DFT results

Compound & Case & Method & Energy relative to the P63mc (form 1) phase [meV per atom] \\
\hline
hexagonal ZnS & starting from the wurtzite structure & PET-OMAD-S (machine-learned potential) & 1.99 \\
B1 SiC & - & PET-OMat-S (machine-learned potential) & 754.0 \\